Computed values

- ordered Hg0.5Zn0.5Se (P3m1, trigonal), (11-20) slab, 8.3 Å thick film: PBE+D3(BJ) theoretical VBM–CBM gap 1.3 eV
- marcasite-type RuTe2, Ta incorporated on the Ru sublattice (TaRu), sublattice concentration 1/8: GGA-PBE length of lattice vector a 5.472 Å, lattice parameter b 6.541 Å, c-axis lattice parameter 4.008 Å, average nearest-neighbor distance at the 6-coordinate dopant site 2.731 Å, ΔV/V (per-atom volumes) 2.183 %
- TiGaSb (Fdd2, orthorhombic), (100) slab, 7.9 Å thick film: GGA-PBEsol theoretical VBM–CBM gap 0.0 eV
- FePd2Co3Ni3 (P31m, trigonal): GGA-PBE (remark: doubtful: it includes the strain energy of another functional's geometry) energy of mixing ΔE_mix (reference states: FeCoNi and PdCoNi, both in space group P3m1) -21.45 meV atom⁻¹
- YCo2B2 (Fmmm, orthorhombic): revPBE theoretical VBM–CBM gap 0.0 eV
- B32 LiAl: r²SCAN mean density of states in a window of roughly ±0.2 eV centred on EF 0.134 states/eV per atom
- Mg2AgAu (P4/mmm, tetragonal): PET-MAD-S 1.6 (machine-learned potential) VRH shear modulus G 30.67 GPa, modulus of elasticity (Hill average) 81.35 GPa, polycrystalline Poisson's ratio ν (Hill average) 0.326, vL (polycrystal) 3.778 km/s, polycrystalline transverse sound velocity 1.920 km/s, Debye characteristic temperature from elastic data 246.1 K
- VSeTe (P-3m1, trigonal), freestanding sheet, 1 monolayer: rev-vdW-DF2 total density of states (TDOS) at EF 0.297 states/eV per atom, spin polarization ratio near the Fermi energy -8.45 %, maximum atom-resolved spin moment 0.897 μB